First-principles data

| compound | space group | case | method | calculated band gap [eV] | expt. |
|---|---|---|---|---|---|
| Cu4In3GaO8 | P-3m1, trigonal | - | DFT (PBEsol) | 0.4 | - |
| BaMgF2Br2 | Cm, monoclinic | - | PBE0@PBE | 6.1 | - |
| Ta4NbWCN5 | Pm, monoclinic | +2.25% [010] uniaxial strain | TPSS | 0.0 | - |
| KLaC2O6 | Cm, monoclinic | - | AM05 | 4.0 | - |
| ordered GeS0.5Se0.5 | - | two-dimensional (2D) nanosheet | DFT-LDA | 1.0 | - |
| Pd2CoNiGe2Si2 | Pm, monoclinic | - | DFT (PBEsol) | 0.0 | - |
| Sr2TiSnO6 | Fm-3m, cubic | -2.4% [110] uniaxial strain | B3LYP | 4.9 | - |
| Ag3In3SnSb | Pm | +1.2% biaxial strain in the (010) plane | DFT-LDA | 0.0 | - |
| Cd2SSe | P3m1 | +3% biaxial strain in the (11-20) plane, other dimensions held | HSE06 hybrid DFT | 1.2 | - |
| K2NiF4-type dicalcium germanate | - | - | DFT (PBEsol) | 3.3 | - |
| alpha-germanium(II) sulfide | - | at 2 gigapascals | DFT (PBEsol) | 0.5 | GeS (orthorhombic distorted rocksalt, Pnma) at ambient pressure: band gap 1.7 eV |
| Na4ZrCO6 | C2 | +3% biaxial strain in the (010) plane, other dimensions held | PBE0@PBE | 5.6 | - |